{"compound": "monoclinic TaTi3Se6Te2", "space_group": "P2/m, monoclinic", "method": "r²SCAN+rVV10", "mean bond length between the Ti site and its 6 nearest neighbours [Å]": 2.582}
{"compound": "monoclinic MoTi2S5Se", "space_group": "Cm, monoclinic", "method": "r²SCAN+D3(BJ)", "mean bond length between the Ti site and its 6 nearest neighbours [Å]": 2.439}
{"compound": "TiSeTe", "space_group": "C2/m", "method": "r²SCAN+rVV10", "mean bond length between the Ti site and its 6 nearest neighbours [Å]": 2.659}
{"compound": "monoclinic Nb2TiSrO8", "space_group": "C2/m, monoclinic", "method": "HSE06 hybrid DFT", "mean bond length between the Ti site and its 6 nearest neighbours [Å]": 1.951}